Calculated properties

rev-vdW-DF2 gives the reaction Mo((CH3)3CN)2(N(CH3)2)2(NH2)* → Mo((CH3)3CN)2(N(CH3)2)(NH2)* + N(CH3)2* on Mo/N-terminated β-Mo2N(001) a Mo-N separation at the saddle point for the dissociating bond of 3.61 Å, a modulus of the imaginary harmonic frequency of the transition structure on a rigid slab of 91 cm⁻¹, a net adsorbate charge at the transition state from Bader analysis of -1.59 e and an E<sub>ZPE</sub>(TS) − E<sub>ZPE</sub>(IS) of -0.05 eV. rev-vdW-DF2 gives the reaction MoCpN(CO)* → MoCp(CO)* + N* on Mo(110) a Mo-N separation at the saddle point for the dissociating bond of 2.88 Å, a modulus of the imaginary harmonic frequency of the transition structure on a rigid slab of 58 cm⁻¹, a net adsorbate charge at the transition state from Bader analysis of -1.92 e and an E<sub>ZPE</sub>(TS) − E<sub>ZPE</sub>(IS) of -0.03 eV.